- tungsten dinitride in Fd3̄m, Nb substituting for W, 1 in every 8 substituted: TPSSh (remark: doubtful: the moment doesn't fit the electron count, so bands are partly filled on this k-mesh) computed largest spacing between adjacent energy levels near the Fermi level 1.131 eV, computed E_LUMO − E_HOMO 0.000 eV, total spin magnetic moment of the cell 0.501 Bohr magnetons, largest atomic spin magnetic moment 0.042 Bohr magnetons
- zirconium nickel germanide (ZrNiGe) in Pnma: PBEsol average volume per atom 15.2 Å³ per atom
- VP2O7 in P21, Nb substituting for V, 1 in 4: PBEsol density of states within about 0.4 eV of the Fermi energy 0.271 states/eV per atom, electron spin polarization in an energy window around EF 99.71 %, total spin magnetic moment of the cell 4 Bohr magnetons, largest atomic spin magnetic moment 1.130 Bohr magnetons
- AlGaS2Se in Cm: r2SCAN average volume per atom 22.9 Å³ per atom
- HfPt₂S₃Se₃ in Cm, nanosheet, layer number N = 1: vdW-DF-C09 (remark: doubtful: it includes the strain energy of another functional's geometry) formation energy -0.64 eV/atom
- Ti4Rh3Co in P4/mmm: r2SCAN density of states within about 0.4 eV of the Fermi energy 0.947 states/eV per atom, largest atomic spin magnetic moment 1.465 Bohr magnetons
- Sc-Zn-Al compound Sc₂Zn₃Al in P6₃/mmc, neutral Al antisite on the Sc site, supercell of 36 atoms: r²SCAN+D3(BJ) density of states within about 0.4 eV of the Fermi energy 0.643 states/eV per atom
- Zr6SiSb2 in P-62m, (10-10) surface, 19.5 Å film: r2SCAN density of states within about 0.2 eV of the Fermi energy 0.588 states/eV per atom
- Y-Zn-Ga compound YZnGa₅ in P4/mmm, neutral Zn vacancy defect, supercell of 28 atoms: r²SCAN+D3(BJ) density of states within about 0.4 eV of the Fermi energy 0.317 states/eV per atom
- MgSeO4 in Pnma, P substituting for O (site 3 of 3), 1 in 32: HSE06 substitution energy E_sub 4.99 eV
- InMg₂N₄P in Pmn2₁, Hg substituting for In, 1 in every 8 substituted: HISS computed largest spacing between adjacent energy levels near the Fermi level 2.005 eV, computed E_LUMO − E_HOMO 1.824 eV, total spin magnetic moment of the cell 1 Bohr magnetons, largest atomic spin magnetic moment 0.513 Bohr magnetons
- Pb₃SSn₂Te₄ (112̄0) surface in R3m, slab thickness = 8.9 Å: r2SCAN ionization potential (IP) 4.78 eV
- Ga₂GeMgN₄ (100) surface in I4̄2m, slab thickness = 9.2 Å: r2SCAN surface energy 3.32 J/m^2
- vanadium rhodium silicide (V₅RhSi₂) in P4̄m2: r2SCAN density of states within about 0.4 eV of the Fermi energy 0.637 states/eV per atom
- CaLaZnIn in F-43m, (110) surface, 8.0 Å film: r²SCAN+SOC (remark: doubtful) density of states within about 0.2 eV of the Fermi energy 0.540 states/eV per atom
- vanadium boride (V₅B₆) in Cmmm, Mn substituting for vanadium (site 2 of 3), 1 in every 20 substituted: r2SCAN substitution energy E_sub 1.26 eV